Computed values

alpha-GeTe in R3m, no. 160
functional: rev-vdW-DF2
net moment: 0.00 μB per atom

Mg1 O5 Sn2 in Cc, no. 9
functional: DFT-r2SCAN
bulk modulus: 164 GPa

In1 S1 Te1 in P2_1/c, no. 14
functional: r²SCAN+rVV10
shear modulus: 16 GPa
Young's modulus: 41 GPa

La1 O4 Y1 in P2_1/m, no. 11, (20-1) facet
functional: DFT-r2SCAN
surface energy: 0.66 J/m²

As2 Ba1 Ga2 O7 in R32, no. 155, (0001) facet
functional: DFT-r2SCAN
ionization potential: 4.50 eV

Ca1 Mg1 Pd1 in Pnma, no. 62
functional: DFT-r2SCAN
density: 4.23 g/cm³
energy above competing phases: -22 meV/atom
cohesive energy: 3.23 eV/atom
states at Fermi level: 0.40 per eV per atom

LiNbO3-type ZnTiO3 in R3c
functional: DFT-r2SCAN
lattice thermal conductivity in its best direction at 300 K by the Boltzmann equation in r2SCAN: 5.63 W/(m K)

Y3Pd2Zn9 in Immm, (100) surface
functional: DFT-r2SCAN
work function: 4.11 eV